First-principles data

formula  method  Hirshfeld charge q_Mo in reactant 1 [e]  length of the reacting H–H bond in the second reactant [Å]  MBO(H–H) for the reacting bond in the second reactant
the gas-phase oxidative addition MoHCp(CO)2 + H2 → MoH3Cp(CO)2  ωB97X-D3(BJ)  0.36  0.76  1.00